Calculated properties

the gas-phase silylation W((CH3)3CN)2(N(CH3)2)2 + SiH4 → W((CH3)3CN)2(N(CH3)2)(SiH3) + HN(CH3)2 by ωB97X-D3(BJ) => bond length r(W–N) (reactant 1, reacting bond) 1.97 Å, Mayer bond index for the W-N bond that reacts in the first reactant 1.06, net charge on the W atom in reactant 1 by Hirshfeld partitioning 0.65 e, H–Si bond length (reacting bond, second reactant) 1.48 Å, Mayer bond order (MBO) of the reactive H–Si bond in the second reactant 0.96